When TlSe-type indium monotelluride is calculated with r2SCAN meta-GGA, the calculated gap between the highest occupied and lowest unoccupied levels is 0.165 eV.
We ran rVV10 on Br substituting for Se (site 2 of 4) in InGaSe2 [P-6m2] (1 in 24) and found that its calculated gap between the highest occupied and lowest unoccupied levels is 0.000 eV.
When substitutional Cu in gray selenium (5.56% Cu doping) is calculated with DFT-LDA, the calculated gap between the highest occupied and lowest unoccupied levels is 0.000 eV.
When a neutral Sc monovacancy (site 2 of 2) in ScAuOSe [P2₁, no. 4] (32-site supercell) is calculated with HSE06 hybrid DFT, the calculated gap between the highest occupied and lowest unoccupied levels is 0.000 eV.
When a Si-on-N substitution (site 4 of 5) in ordered Sc₀.₂Al₀.₈N [Cm, no. 8] (sublattice concentration 1/15) is calculated with DD-r²SCANH, the calculated gap between the highest occupied and lowest unoccupied levels is 1.984 eV, the total spin magnetic moment of the cell is 1 μB and the maximum atom-resolved spin moment is 0.281 μB.
When RaCuB₂O₅ [C2, no. 5] is calculated with HSE06 hybrid DFT, the calculated gap between the highest occupied and lowest unoccupied levels is 3.877 eV and the maximum atom-resolved spin moment is 0.756 μB.
We ran r²SCAN+D3(BJ) on a neutral Sn monovacancy (next to 6 Se) in TiSnSSe₃ [P3m1, no. 156] (36-site supercell) and found that its calculated gap between the highest occupied and lowest unoccupied levels is 0.000 eV.
We ran OFR2 on CaScAuSe₃ [P2₁/m, no. 11] and found that its calculated gap between the highest occupied and lowest unoccupied levels is 0.000 eV.